crystal & space group & case & method & strain-induced change in total energy [meV/atom] & average in-plane normal stress (+ tensile, − compressive) [GPa] \\
\hline
Cs$_2$PbCdCl$_6$ & #123 & +1% biaxial strain parallel to (001), zero out-of-plane strain & PET-MAD-S 1.6+D3(BJ) (machine-learned potential) & 1.352 & 0.648 \\